Calculated properties

IrNi2AgO6 in R3 by MACE-MPA-0 (machine-learned potential) → shear modulus (VRH average) 44.43 GPa, Young's modulus (Voigt–Reuss–Hill average) 120.9 GPa, single-crystal elastic constant C11 219.3 GPa, single-crystal elastic constant C12 125.3 GPa, single-crystal elastic constant C13 106.2 GPa, single-crystal elastic constant C33 193.7 GPa
TiVN in P4/nmm by HSE06 → calculated band gap 0.00 eV
Al2C in P-3m1, Cd incorporated on the Al sublattice, 1 in 18 by r2SCAN → energy of substitution 2.19 eV
NbW2Si6 in I4/mmm by TM → electronic DOS in a window of about ±0.2 eV centered on the Fermi energy 0.215 states/eV per atom
MgLaPt (100) surface in P4/nmm, 10.5 Å film by HSE06 → electronic DOS in a window of about ±0.2 eV centered on the Fermi energy 0.473 states/eV per atom
BaCa2Br6 in P-31m by HSEsol → calculated band gap 5.74 eV
SrPtZn in P-6m2, Hg substituting for Zn, 1 in 8 by PBEsol → energy of substitution 0.22 eV
Gd3YSc4O12 in Pm by SCAN+rVV10 → largest on-site spin moment 6.836 Bohr magnetons
Cr3Rh4 in I4/mmm by r2SCAN+rVV10 (remark: doubtful: it includes the strain energy of another functional's geometry) → ΔEf 0.09 eV per atom
RhPt2ZnO6 in Cmmm by vdW-DF-cx → electronic DOS in a window of about ±0.4 eV centered on the Fermi energy 0.344 states/eV per atom, spin polarization around the Fermi energy -9.95 %
NiCuAl3, (11-20) film, about 8 Å thick, with In for the outermost Al by vdW-DF2 → vacuum work function 4.48 eV
Mg4PdPtH8 in Cmmm by SevenNet-0 (machine-learned potential) → V/N 9.1 A^3/atom